Calculated properties

| Compound | Symmetry | Theory | Volume [Å³/atom] |
|---|---|---|---|
| La3Hg | Pm-3m | r²SCAN | 31.6 |